- the reaction Mo(PF)F2* → MoF2* + PF* on Mo(110): harmonic transition-state theory on rev-vdW-DF2 (remark: this method missed its lab check on barriers) log10 of the forward rate constant in s⁻¹ (200 °C) 8.3, log10 of the forward rate constant in s⁻¹ (300 °C) 9.1, log10 of the forward rate constant in s⁻¹ (400 °C) 9.6, log10 of the backward rate constant in s⁻¹ (300 °C, per site at unit coverages) 6.3
- H loss from (CH3)3CNH* to give (CH3)3CN* and H* on the Si-terminated (10-11) facet of hexagonal-phase MoSi2: harmonic transition-state theory on RPBE//rev-vdW-DF2 log10 of the forward rate constant in s⁻¹ (200 °C) 5.6, log10 of the forward rate constant in s⁻¹ (300 °C) 7.0, log10 of the forward rate constant in s⁻¹ (400 °C) 8.0, log10 of the backward rate constant in s⁻¹ (300 °C, per site at unit coverages) 7.1
- the reaction TaBr5* + Al* → TaBr4* + AlBr* on Al-terminated Al3Ta(110): harmonic transition-state theory on RPBE//rev-vdW-DF2 (remark: the saddle has no imaginary mode on a rigid slab; a lower path, on which other bonds change too, may exist; further bonds break past the saddle) log10 of the forward rate constant in s⁻¹ (200 °C, per site at unit coverages) 3.8, log10 of the forward rate constant in s⁻¹ (300 °C, per site at unit coverages) 5.3, log10 of the forward rate constant in s⁻¹ (400 °C, per site at unit coverages) 6.3
- elementary step CH3CHCH2* + * → CH3CHCH* + H* on Rh(211): harmonic transition-state theory on rev-vdW-DF2 (remark: this method missed its lab check on barriers) log10 of the forward rate constant in s⁻¹ (200 °C) 9.3, log10 of the forward rate constant in s⁻¹ (300 °C) 10.0, log10 of the forward rate constant in s⁻¹ (400 °C) 10.5, log10 of the backward rate constant in s⁻¹ (300 °C, per site at unit coverages) 8.7, log10 of the reaction probability per collision from the gas (300 °C) 0.0
- elementary step CH3CC* + * → CH2CC* + H* on Ru(10-15): harmonic transition-state theory on RPBE//rev-vdW-DF2 log10 of the forward rate constant in s⁻¹ (200 °C) 7.8, log10 of the forward rate constant in s⁻¹ (300 °C) 8.6, log10 of the forward rate constant in s⁻¹ (400 °C) 9.2, log10 of the backward rate constant in s⁻¹ (300 °C, per site at unit coverages) 7.6
- reaction CHCHCHCHCH* + O* → CHCHCHCCH* + OH* on the Cu(111) surface: harmonic transition-state theory on RPBE//rev-vdW-DF2 log10 of the forward rate constant in s⁻¹ (200 °C, per site at unit coverages) 1.9, log10 of the forward rate constant in s⁻¹ (300 °C, per site at unit coverages) 4.0, log10 of the forward rate constant in s⁻¹ (400 °C, per site at unit coverages) 5.4, log10 of the backward rate constant in s⁻¹ (300 °C, per site at unit coverages) 0.6
- SiF2CH3* dissociation into CH3* and SiF2* on Ir(111): harmonic transition-state theory on optB88-vdW//rev-vdW-DF2 (remark: the same calculation in rev-vdW-DF2 missed its lab check on barriers) log10 of the forward rate constant in s⁻¹ (200 °C) 6.8, log10 of the forward rate constant in s⁻¹ (300 °C) 7.7, log10 of the forward rate constant in s⁻¹ (400 °C) 8.4, log10 of the backward rate constant in s⁻¹ (300 °C, per site at unit coverages) 5.5
- surface reaction AlH(CH3)2F(ads) + TiF3(ads) → Ti(CH3)F3(ads) + AlH(CH3)F(ads) on Al-terminated Al3Ti(110): harmonic transition-state theory on optB88-vdW//rev-vdW-DF2 (remark: the same calculation in rev-vdW-DF2 missed its lab check on barriers) log10 of the forward rate constant in s⁻¹ (200 °C, per site at unit coverages) 6.7, log10 of the forward rate constant in s⁻¹ (300 °C, per site at unit coverages) 7.5, log10 of the forward rate constant in s⁻¹ (400 °C, per site at unit coverages) 8.1, log10 of the backward rate constant in s⁻¹ (300 °C, per site at unit coverages) 4.2
- the reaction Ti(CH3)Cl3* → TiCl3* + CH3* on Al-terminated γ-TiAl(110): harmonic transition-state theory on rev-vdW-DF2 (remark: this method missed its lab check on barriers) log10 of the forward rate constant in s⁻¹ (200 °C) 6.6, log10 of the forward rate constant in s⁻¹ (300 °C) 7.9, log10 of the forward rate constant in s⁻¹ (400 °C) 8.8, log10 of the backward rate constant in s⁻¹ (300 °C, per site at unit coverages) 9.7, log10 of the reaction probability per collision from the gas (300 °C) 0.0
- step ScI* + H* → Sc* + HI* on the Al/Sc-terminated Al3Sc(111) surface: harmonic transition-state theory on r2SCAN+rVV10//rev-vdW-DF2 (remark: the same calculation in rev-vdW-DF2 missed its lab check on barriers; no saddle, and the path may rise further) log10 of the forward rate constant in s⁻¹ (200 °C, per site at unit coverages) -17.3, log10 of the forward rate constant in s⁻¹ (300 °C, per site at unit coverages) -11.7, log10 of the forward rate constant in s⁻¹ (400 °C, per site at unit coverages) -7.8
- the reaction cyclo[CH(SiCl)CHCHCHCH]* → cyclo[CH(Si)CHCHCHCH]* + Cl* on Si-terminated C54-TiSi2(111): harmonic transition-state theory on rev-vdW-DF2 (remark: this method missed its lab check on barriers) log10 of the forward rate constant in s⁻¹ (200 °C) 4.5, log10 of the forward rate constant in s⁻¹ (300 °C) 5.6, log10 of the forward rate constant in s⁻¹ (400 °C) 6.3, log10 of the backward rate constant in s⁻¹ (300 °C, per site at unit coverages) 8.4
- dissociation of adsorbed SiH3Cl into SiH3* and Cl* on Si-terminated NbSi2(10-12): harmonic transition-state theory on rev-vdW-DF2 (remark: this method missed its lab check on barriers) log10 of the forward rate constant in s⁻¹ (200 °C) 10.1, log10 of the forward rate constant in s⁻¹ (300 °C) 10.5, log10 of the forward rate constant in s⁻¹ (400 °C) 10.8, log10 of the backward rate constant in s⁻¹ (300 °C, per site at unit coverages) 5.4, log10 of the reaction probability per collision from the gas (300 °C) 0.0
- elementary step Al(CH3)2Cl* + IrF6* → Al(CH3)2ClF* + IrF5* on Al/Ir-terminated IrAl(110): harmonic transition-state theory on optB88-vdW//rev-vdW-DF2 (remark: the same calculation in rev-vdW-DF2 missed its lab check on barriers; the surface itself rearranges; further bonds break past the saddle) log10 of the forward rate constant in s⁻¹ (200 °C, per site at unit coverages) 8.1, log10 of the forward rate constant in s⁻¹ (300 °C, per site at unit coverages) 8.9, log10 of the forward rate constant in s⁻¹ (400 °C, per site at unit coverages) 9.5
- Mo(NH)Cl3* + H* → Mo(NH)Cl2* + HCl* on the Mo/N-terminated β-Mo2N(001) surface: harmonic transition-state theory on optB88-vdW//rev-vdW-DF2 (remark: the same calculation in rev-vdW-DF2 missed its lab check on barriers; the program warned about an electronic state; the saddle is mainly another motion than the bond's breaking) log10 of the forward rate constant in s⁻¹ (200 °C, per site at unit coverages) -14.3, log10 of the forward rate constant in s⁻¹ (300 °C, per site at unit coverages) -9.2, log10 of the forward rate constant in s⁻¹ (400 °C, per site at unit coverages) -5.7, log10 of the backward rate constant in s⁻¹ (300 °C, per site at unit coverages) 7.7
- elementary step CH2CHC(O)CHCCHC* + * → CHCHC(O)CHCCHC* + H* on Ni(111): harmonic transition-state theory on rev-vdW-DF2 (remark: this method missed its lab check on barriers) log10 of the forward rate constant in s⁻¹ (200 °C) 4.6, log10 of the forward rate constant in s⁻¹ (300 °C) 6.1, log10 of the forward rate constant in s⁻¹ (400 °C) 7.2, log10 of the backward rate constant in s⁻¹ (300 °C, per site at unit coverages) 6.3
- reaction HCl* → Cl* + H* on Si-terminated CoSi2(111) precovered with 16.1 Si per nm², 1.12 nm² cell: harmonic transition-state theory on rev-vdW-DF2 (remark: this method missed its lab check on clean surfaces' barriers) log10 of the forward rate constant in s⁻¹ (200 °C) 10.0, log10 of the forward rate constant in s⁻¹ (300 °C) 10.3, log10 of the forward rate constant in s⁻¹ (400 °C) 10.6, log10 of the backward rate constant in s⁻¹ (300 °C, per site at unit coverages) -1.1, log10 of the reaction probability per collision from the gas (300 °C) -2.2